Calculated properties

r2SCAN ΔSCF on r2SCAN+rVV10 geometries predicts that a surface Ru atom (bonded to 6 Al and 4 Ru, and to Cl of the adsorbate; level with the adsorbate-free surface's top heavy atom; one of 2 alike) beside reacted SiMe2Cl2 (split into C2H6Si (on Ru) and 2 × Cl (on Al and Ru)) on clean RuAl(110) surface (coverage 1.00 per nm²) (remark: its lab check passed, but had no case like this; its calibration, in a metal, may not carry over; other products may be lower) has a Ru 3d5/2 BE (vs. EF, one-point calibration to experiment) of 278.58 eV.
PBEsol ΔSCF on r2SCAN+rVV10 geometries predicts that a surface Ru atom (bonded to 9 Ru, and to 2 C and Mo of the adsorbate; 0.2 Å above the adsorbate-free surface's top heavy atom; one of 2 alike) beside intact adsorbed Mo(C6H6)2 on bare Ru(0001) (coverage 0.99 per nm²) (remark: its lab check passed, but had no case like this; partly dissociated, with a bond stretched by over 18%; at best metastable, as a reacted form is lower) has a Ru 3d5/2 BE (vs. EF, one-point calibration to experiment) of 279.87 eV and a Ru 3d5/2 chemical shift referenced to the substrate's own Ru 3d5/2 line of -0.12 eV.